| Formula | Space group | System | Theory | Remark | E_surf [J m-2] | experiment |
|---|---|---|---|---|---|---|
| luzonite-type Ga0.75Al0.25As (110) | - | - | r²SCAN | - | 0.75 | - |
| Cu3CdAs4 (copper cadmium arsenide) | I-42m | (001) facet | r²SCAN+rVV10 | perhaps lowered by a distortion | 0.21 | - |
| RbRh2F6 (rubidium rhodium fluoride) | Fd-3m | (111) facet, alt. termination | PBEsol | - | 0.28 | - |
| Co4GaGe3 | R3 | (21-31) surface | r²SCAN | - | 1.50 | - |
| VS | P63/mmc | (10-12) surface | r²SCAN | - | 1.22 | - |
| Hf-V-Pd-Sn compound Hf3VPd4Sn4 | P-43m | (311) facet | r²SCAN | - | 1.69 | - |
| Ca-Ni compound Ca5Ni9 | R3m | (10-17) facet | r²SCAN | - | 1.10 | - |
| MnFe2P3 (manganese iron phosphide) | Pnma | (010) facet | r²SCAN | - | 1.64 | - |
| Na6BaI8 | Fm-3m | (311) surface | r²SCAN | perhaps lowered by a distortion | 0.20 | - |
| Mg-Co-Ni compound MgCoNi | Imma | (010) facet | r²SCAN | - | 1.87 | - |
| BaCaB4C4 | P4/nbm | (001) surface | r²SCAN | - | 0.95 | - |
| Sc2In3Ti6S16 (scandium indium titanium sulfide) | R3m | (10-11) facet | r²SCAN | - | 0.51 | - |
| KNaTi2Te4 (potassium sodium titanium telluride) | P2/c | (121) facet | r²SCAN | - | 0.20 | - |
| Cs-Ag-Bi compound Cs3Ag3Bi2 | C2/m | (401) facet | r²SCAN | may be polar | 0.28 | - |
| rhombohedral lanthanum aluminum oxide (10-14) | R-3c | - | r²SCAN | - | 1.50 | - |
| zirconium oxide (ZrO2) | C2/c | (100) facet | r²SCAN | - | 0.70 | ZrO2 (amorphous): mean surface energy = 0.5 J/m² (surface in air, drop solution calorimetry) |
| Mg13Rh(CN2)14 (0001) | P-3m1 | - | PBEsol | - | 1.97 | - |
| ScKr2F7 (001) | P4mm | - | r²SCAN | - | 0.17 | - |
| Mn-Pd compound MnPd2 | P4/mmm | (103) facet | r²SCAN | - | 1.60 | - |
| ZrSnSe3 | Pnma | (102) surface | r²SCAN | - | 0.12 | - |
| Cs2SrCdI6 (cesium strontium cadmium iodide) | P2_1/c | (110) facet | r²SCAN+rVV10 | - | 0.25 | - |
| Sr2N | R-3m | (0001) surface | r²SCAN+rVV10 | - | 0.46 | - |
| MnS2 | Fd-3m | (100) surface | r²SCAN+rVV10 | - | 0.78 | - |
| caesium metaborate (CsBO2) | I4/mcm | (001) facet | r²SCAN | - | 0.24 | - |
| MgAl2Se4 (magnesium aluminum selenide) | Pnma | (100) facet | r²SCAN+rVV10 | - | 0.55 | - |
| La2CuAlO6 (lanthanum copper aluminum oxide) | R-3 | (21-31) facet | r²SCAN+U | - | 1.49 | - |
| Zr3Ta14Mn13 | P4/mmm | (001) surface, no spin | r²SCAN | - | 1.46 | - |
| NaCl-type thorium nitride (100) | - | - | LDA | - | 1.42 | - |
| Fe5AlB2 | I4/mcm | (114) surface | r²SCAN | - | 2.23 | - |
| HfTi3Fe2Pd3Sn4 (101) | P4_2mc | - | r²SCAN | - | 1.66 | - |
| ordered Mg0.5Zn0.5Mn (331) | F-43m | - | r²SCAN | - | 1.36 | - |
| S | P3221 | (11-20) surface | r²SCAN+D4 | - | 0.12 | - |